Simulation summary

r2SCAN+rVV10 gives a (101)-oriented surface of La$_2$Te in I4/mmm (top layer Te, then La) a work function of 2.96 eV.
r2SCAN+U gives a (130)-oriented surface of CaFe$_5$O$_7$ in Cmcm (top layer CaO (out of CaO$_3$), then 2 O, 2 Fe, 2 O (out of CaO$_3$), 2 Fe, 2 O, 2 Fe, 2 O, 2 Fe, CaO$_3$, 2 Fe, 2 O, 2 O, 2 Fe, CaO$_3$ and 2 Fe) a mean in-plane tensile surface stress of 2.2 N/m.
r2SCAN with HSE06 band edges predicts that F on O's site in Y2WO6 in P212121 (site 4a at 0.08 0.84 0.03) has a charge-state transition level (1+/0) referenced to the VBM of 4.10 eV and a charge-state transition level (1+/0) under the CBM of 0.88 eV.
r2SCAN with HSE06 band edges gives N on O's site in MgSO4 in Pnma (site 4c at 0.35 0.25 0.46) an emission FWHM at 300 K for electron capture in charge state 0 of 0.97 eV.